solid Cr(CH2SiMe3)4 (CH2SiMe3 has SMILES C[Si](C)(C)[CH2-]), molecular solid with C2/c symmetry, 2-formula-unit primitive cell, idealized ordered version of a disordered crystal
functional: PBE0-D4//rev-vdW-DF2
remark: the same calculation in rev-vdW-DF2 missed its lab check on differences between like compounds
static sublimation energy (no vibrations): 94.5 kJ/mol
sublimation enthalpy at 298 K (estimated as the static energy minus 2RT): 89.6 kJ/mol
D4 dispersion part of the static sublimation energy: 138.7 kJ/mol

sublimation 1/2 Ga2(C3H7S)6(s) → GaC9H21S3(g) (C3H7S has SMILES CC(C)[S-]), molecular crystal, space group P-1, 1 formula unit per primitive cell, hypothetical packing copied from the Al analogue, an ordered model of a disordered crystal
functional: rev-vdW-DF2
remark: this method missed its lab check on differences between like compounds; this functional's sublimation energies depend on the pseudopotentials
static sublimation energy (no vibrations): 143.2 kJ/mol
sublimation enthalpy at 298 K (estimated as the static energy minus 2RT): 138.3 kJ/mol

sublimation 1/2 Ga2(C7H17N2)2Cl2H2(s) → GaC7ClH18N2(g) (C7H17N2 has SMILES CN(C)CC(C)(C)C[NH-]), P21/c phase, molecular solid, 2 formula units in each primitive cell
functional: PBE0-D4//rev-vdW-DF2
remark: the same calculation in rev-vdW-DF2 missed its lab check on differences between like compounds
static sublimation energy (no vibrations): 124.7 kJ/mol
sublimation enthalpy at 298 K (estimated as the static energy minus 2RT): 119.8 kJ/mol

solid Ta(NMe2)4Cl, P21/c phase, molecular solid, 4 formula units in each primitive cell
functional: r2SCAN+rVV10//rev-vdW-DF2
remark: the same calculation in rev-vdW-DF2 missed its lab check on differences between like compounds
static sublimation energy (no vibrations): 107.1 kJ/mol
sublimation enthalpy at 298 K (estimated as the static energy minus 2RT): 102.2 kJ/mol

solid MgNb2(C2H6O)2(OEt)12 (C2H6O has SMILES CCO), molecular crystal, space group P-1, 1 formula unit per primitive cell, an ordered model of a disordered crystal
functional: PBE0-D4//rev-vdW-DF2
remark: the same calculation in rev-vdW-DF2 missed its lab check on differences between like compounds
static sublimation energy (no vibrations): 133.1 kJ/mol
sublimation enthalpy at 298 K (estimated as the static energy minus 2RT): 128.2 kJ/mol
D4 dispersion part of the static sublimation energy: 190.3 kJ/mol

solid copper acetylacetonate (Cu(acac)2), P21/c phase, molecular solid, 2 formula units in each primitive cell
functional: r2SCAN-D4//rev-vdW-DF2
remark: the same calculation in rev-vdW-DF2 missed its lab check on differences between like compounds
static sublimation energy (no vibrations): 129.5 kJ/mol
sublimation enthalpy at 298 K: 125.1 kJ/mol
D4 dispersion part of the static sublimation energy: 66.1 kJ/mol

solid Ru(C6H5O)(C5H5) (C6H5O has SMILES [O-]C=C1C=CC=C1), molecular crystal, space group P212121, 4 formula units per primitive cell, hypothetical packing copied from the Fe analogue
functional: r2SCAN-D4//rev-vdW-DF2
remark: the same calculation in rev-vdW-DF2 missed its lab check on differences between like compounds
static sublimation energy (no vibrations): 95.9 kJ/mol
sublimation enthalpy at 298 K: 89.4 kJ/mol
D4 dispersion part of the static sublimation energy: 53.0 kJ/mol

bulk solid WF6, crystalline molecular solid, Pnma symmetry, primitive-cell Z = 4
functional: r2SCAN+rVV10//rev-vdW-DF2
remark: the same calculation in rev-vdW-DF2 missed its lab check on differences between like compounds; the volume may be wrong, to judge by measurements
static sublimation energy (no vibrations): 54.1 kJ/mol
sublimation enthalpy at 298 K: 49.0 kJ/mol

formation of RuC4O4(g) from 1/3 Ru3(CO)12(s), P21/c phase, molecular solid, 4 formula units in each primitive cell
functional: r2SCAN+rVV10//rev-vdW-DF2
remark: the same calculation in rev-vdW-DF2 missed its lab check on differences between like compounds
static sublimation energy (no vibrations): 177.8 kJ/mol
sublimation enthalpy at 298 K: 171.5 kJ/mol

solid Hf(thd)3(NO3), molecular solid with P-1 symmetry, 2-formula-unit primitive cell, idealized ordered version of a disordered crystal
functional: PBE0-D4//rev-vdW-DF2
remark: the same calculation in rev-vdW-DF2 missed its lab check on differences between like compounds
static sublimation energy (no vibrations): 141.5 kJ/mol
sublimation enthalpy at 298 K (estimated as the static energy minus 2RT): 136.5 kJ/mol
D4 dispersion part of the static sublimation energy: 169.1 kJ/mol

solid Ir(C6H8)(C5H4Me) (C6H8 has SMILES C1=CCCC=C1), P21/c phase, molecular solid, 4 formula units in each primitive cell
functional: PBE0-D4//rev-vdW-DF2
remark: the same calculation in rev-vdW-DF2 missed its lab check on differences between like compounds
static sublimation energy (no vibrations): 94.5 kJ/mol
sublimation enthalpy at 298 K: 88.9 kJ/mol
D4 dispersion part of the static sublimation energy: 104.6 kJ/mol

solid W(C4H6)(C5H5)(allyl) (C4H6 has SMILES C=CC=C), molecular crystal, space group P21/c, Z = 4 in the primitive cell, hypothetical structure based on the Mo analogue
functional: r2SCAN+rVV10//rev-vdW-DF2
remark: the same calculation in rev-vdW-DF2 missed its lab check on differences between like compounds
static sublimation energy (no vibrations): 103.9 kJ/mol
sublimation enthalpy at 298 K (estimated as the static energy minus 2RT): 99.0 kJ/mol

solid Ta(tBu-amd)2(NtBu)F, molecular solid with P21/c symmetry, 4-formula-unit primitive cell, idealized ordered version of a disordered crystal
functional: r2SCAN-D4//rev-vdW-DF2
remark: the same calculation in rev-vdW-DF2 missed its lab check on differences between like compounds
static sublimation energy (no vibrations): 123.2 kJ/mol
sublimation enthalpy at 298 K (estimated as the static energy minus 2RT): 118.2 kJ/mol
D4 dispersion part of the static sublimation energy: 86.2 kJ/mol

the sublimation 1/2 Zr2(C8H13O3)2(OiPr)6(s) → ZrC17H34O6(g) (C8H13O3 has SMILES CC([O-])=CC(=O)OC(C)(C)C), molecular crystal, space group P-1, 2 formula units per primitive cell
functional: r2SCAN-D4//rev-vdW-DF2
remark: the same calculation in rev-vdW-DF2 missed its lab check on differences between like compounds
static sublimation energy (no vibrations): 166.8 kJ/mol
sublimation enthalpy at 298 K: 162.7 kJ/mol

solid Mo(C10H16Si)(CO)3 (C10H16Si has SMILES Cc1ccc([Si](C)(C)C)cc1), molecular crystal, space group P21/c, 4 formula units per primitive cell, hypothetical packing copied from the Cr analogue
functional: r2SCAN-D4//rev-vdW-DF2
remark: the same calculation in rev-vdW-DF2 missed its lab check on differences between like compounds
static sublimation energy (no vibrations): 115.1 kJ/mol
sublimation enthalpy at 298 K (estimated as the static energy minus 2RT): 110.1 kJ/mol
D4 dispersion part of the static sublimation energy: 64.5 kJ/mol

solid Hf(C5Me5)(BH4)2Cl, molecular crystal, space group P21/c, Z = 4 in the primitive cell, hypothetical structure based on the Zr analogue
functional: r2SCAN-D4//rev-vdW-DF2
remark: the same calculation in rev-vdW-DF2 missed its lab check on differences between like compounds
static sublimation energy (no vibrations): 91.0 kJ/mol
sublimation enthalpy at 298 K (estimated as the static energy minus 2RT): 86.0 kJ/mol
D4 dispersion part of the static sublimation energy: 56.3 kJ/mol